DFT results

vanadium disilicide (VSi2) (P6222, no. 180), Br interstitial defect, Br_Si plus the kicked-out Si atom, p_HBr = p_H2 = 1 bar, competing compounds not considered by PBEsol on rescaled r2SCAN geometries (remark: not checked against measurements; the lowest interstitial has a host atom off its site, which may take a high barrier to reach; in the undisturbed crystal it would dissolve less, bind to vacancies much more strongly and perhaps move faster) -> log10 of the solubility in Br atoms per host atom (100 °C) -114.3, log10 of the solubility in Br atoms per host atom (400 °C) -65.6, log10 of the solubility in Br atoms per host atom (800 °C) -43.0
pentatitanium trisilicide (Ti5Si3) (P63/mcm, no. 193), Br interstitial defect, p(HBr) = p(H2) = 1 bar, assuming no compound formation by RPBE on rescaled r2SCAN geometries (remark: not checked against measurements) -> log10 of the solubility in Br atoms per host atom (100 °C) -17.6, log10 of the solubility in Br atoms per host atom (400 °C) -12.6, log10 of the solubility in Br atoms per host atom (800 °C) -10.2
MoN (Pnma), interstitial Br, Br takes a site of N and pushes that atom out, under 1 bar each of HBr and H2, if no compound forms by PBEsol on rescaled r2SCAN geometries (remark: not checked against measurements; the defect's cell may have distorted, which slightly raises its energy; the small cell strains the interstitial, raising its energy) -> log10 of the solubility in Br atoms per host atom (100 °C) -120.5, log10 of the solubility in Br atoms per host atom (400 °C) -69.3, log10 of the solubility in Br atoms per host atom (800 °C) -45.5
IrAl (Pm-3m, no. 221), Br interstitial defect, p(HBr) = p(H2) = 1 bar, assuming no compound formation by RPBE on rescaled r2SCAN geometries (remark: not checked against measurements; the real crystal is probably full of vacancies, unlike this ideal one; the small cell strains the interstitial, raising its energy) -> log10 of the solubility in Br atoms per host atom (100 °C) -149.2, log10 of the solubility in Br atoms per host atom (400 °C) -84.8, log10 of the solubility in Br atoms per host atom (800 °C) -54.8